DFT results

1. intermetallic Mn$_{3}$Ir$_{4}$Ga (Pmmm), -1.6% biaxial strain parallel to (001): DFT (PBEsol) (remark: doubtful) electronic density of states near the Fermi level (within about 0.2 eV) 0.593 states/eV per atom, spin polarisation of the electronic states near the Fermi level 2.88 %, maximum local spin moment 2.838 μB, ΔE vs. the undeformed cell 9.541 meV atom⁻¹, ⟨σ$_{∥}$⟩ (tension positive) -7.373 GPa